Simulation summary

We ran HISS on FeCoPt6 (#225) and found that its computed bandgap is 0.0 eV. When the (001) facet of MnP-type rhodium germanide (slab thickness = 6.5 Å) is calculated with PBEsol, the electronic DOS in a window of about ±0.2 eV centered on the Fermi energy is 0.495 states/eV per atom. We ran r2SCAN on BaSr3Mg2Si4O14 (#8) and found that its E_form is -3.3 eV per atom. We ran mBEEF on Mg2AsN3 (#36) and found that its computed largest gap near E_F is 3.401 eV and its computed ε(lowest unoccupied) − ε(highest occupied) is 3.401 eV. When Cd2SiF8 (#12) is calculated with LDA (remark: doubtful: it includes the strain energy of another functional's geometry), the E_form is -2.8 eV per atom. When neutral antisite zinc on the platinum sublattice (Zn_{Pt}) in RhPt2Zn (#65) (32-atom host supercell) is calculated with WC, the electronic DOS in a window of about ±0.4 eV centered on the Fermi energy is 0.750 states/eV per atom. When a (100) surface slab of LaPtAuAl2 (thickness ≈ 9 Å, indices referred to the ordered cell, Cd substituted for the outermost Al) is calculated with r2SCAN, the E_vac − E_F is 3.8 eV. When BaSrPtZn (#160) is calculated with r2SCAN, the E_form is -0.6 eV per atom.